Computed values

compound	space group	case	theory	remark	result	observed
epsilon-GaTe	-	sheet, 2L	PBE+D3(BJ)	doubtful: differences from other cells or methods may come from unequal k-meshes, smearings or other settings	cleavage energy 0.32 J/m2	-
Ni<sub>4</sub>Fe<sub>3</sub>Pt	I4/mmm	-	DFT-PBEsol	-	density 10.85 g/cm³; mean distance to the nearest neighbour 2.525 Å; lattice constant a 5.050 Å; lattice constant c 7.171 Å; mean distance from Fe to its 12 nearest neighbours 2.528 Å; mean distance from Pt to its 12 nearest neighbours 2.528 Å	-
RuCoNi(001) surface	P2<sub>1</sub>/m	slab thickness = 12.3 Å	r2SCAN+rVV10	doubtful: it includes the strain energy of another functional's geometry	surface energy 2.77 J/m2	-
ZrTiH<sub>2</sub>	P-4m2	neutral H monovacancy (next to 4 Ti), supercell size: 32 atoms, reference: pure elements	PET-OMAD-S (machine-learned potential)	-	formation energy 0.97 eV	-
BaPbTi<sub>2</sub>O<sub>6</sub>	I4mm	-	DFT-PBE	-	volume 14.1 Å³/atom	-
PdNi<sub>2</sub>	I4/mmm	-	DFT-PBE	-	lattice constant a 2.656 Å; lattice constant c 10.62 Å; density 9.927 g/cm³; mean distance to the nearest neighbour 2.516 Å; shortest distance between two atoms 2.449 Å	-
Th2Ag	-	(101) film, about 9 Å thick	DFT-PBEsol	-	calculated band gap 0.00 eV	-
Au<sub>5</sub>Ag	-	(100) film, approximately 14 Å thick, {111} in cubic notation	PBEsol+SOC	-	work function 5.14 eV	-
TiPt₂TeSSe₄	-	atomically thin sheet	DFT-PBEsol	-	formation energy -0.53 eV/atom	-
SrSnS<sub>2</sub>(010) surface	P2<sub>1</sub>/c	slab thickness = 5.8 Å	PET-OMat-S (machine-learned potential)	-	surface energy 0.20 J/m2	-
ScInAl2N4	P3m1	(11-20) surface, 5.0 Å film	DFT-HSE06	-	calculated smallest direct gap 2.299 eV	-
RuNiAl<sub>2</sub>	P4/mmm	Fe substitutional on Ni, 25% Fe-doped	DFT-PBEsol	-	lattice constant a 2.948 Å; lattice constant c 5.744 Å; mean distance from the doped site to its 14 nearest neighbours 2.689 Å; change in volume per atom -0.388 %	-
In2Al3P3As2	R3m	(11-20) surface, 8.1 Å film	LAK	-	ionization energy 5.79 eV	-
Ta<sub>3</sub>Mo<sub>3</sub>Al<sub>2</sub>C<sub>4</sub>	P3m1	Nb substitutional on Mo (site 3 of 3), 11.1% Nb-doped	DFT-PBEsol	-	density of states within about 0.4 eV of the Fermi level 0.423 states/eV per atom	-
FeB-type HfSi	Pnma	(001) surface, 7.8 Å film	WC	-	density of states within about 0.2 eV of the Fermi level 0.763 states/eV per atom	-
KNa<sub>5</sub>Sb<sub>2</sub>O<sub>8</sub>	P2	-	MACE-MPA-0+D3(BJ) (machine-learned potential)	-	shear modulus (Hill average) 38.71 GPa; Young's modulus (Hill average) 98.31 GPa; highest zone-centre vibration of the computed cell 654.7 cm⁻¹; energy of mixing from K3SbO4 and Na3SbO4 in the P2/c structure 3.089 meV/atom; Poisson's ratio (Hill average) 0.270; longitudinal speed of sound in a polycrystal 5.386 km/s	-
cubic Mg<sub>2</sub>Sn(110) surface	-	slab thickness = 7.1 Å	DFT-PBEsol	-	work function 4.17 eV	-
LiSn(110) surface	P2/m	slab thickness = 5.4 Å	DFT-PBE	-	work function 3.71 eV	-
rock-salt KCl	Fm-3m	(001) surface, 9.3 Å film	DFT (LDA)	-	surface energy 0.20 J/m2	surface energy 0.11 J/m² ((001) face, extrapolated to 0 K, cleavage or contact angle)
BiSb<sub>3</sub>Se<sub>3</sub>Te<sub>3</sub>	Cm	P substitutional on Te (site 3 of 3), 1-in-9 replacement	PBEsol+D3(BJ)	doubtful	net spin moment of the cell 0.485 μB; largest spin moment on one atom 0.026 μB	-
ZrPbSi<sub>3</sub>Ge<sub>5</sub>	Imm2	-	DFT-PBE	doubtful: it includes the strain energy of another functional's geometry	formation energy 0.25 eV/atom	-
Sr<sub>3</sub>CrN<sub>3</sub>(0001) surface	P6<sub>3</sub>/m	slab thickness = 7.9 Å	DFT-PBE	doubtful	mean distance to the nearest neighbour 2.121 Å; distance between the film's outermost nuclei 5.160 Å; shortest distance between two atoms 1.727 Å	-
GeCSi<sub>4</sub>	C222<sub>1</sub>	-	DFT-r2SCAN	-	density 3.321 g/cm³; mean distance to the nearest neighbour 2.082 Å; lattice constant a 5.148 Å; lattice constant b 15.05 Å; lattice constant c 5.085 Å; mean distance from C to its 4 nearest neighbours 1.955 Å	-
CsGeBr2Cl	Cm	(010) surface, 16.0 Å film	BLYP	doubtful: it includes the strain energy of another functional's geometry	surface energy 0.01 J/m2	-